Simulation summary

Br₉Mo₂Na₃ [#8]
functional: r2SCAN+U
E_form: -1.25 eV per atom

Pb2MnTeO6 [Fm-3m]
functional: DFT-r2SCAN
E_form: -1.39 eV per atom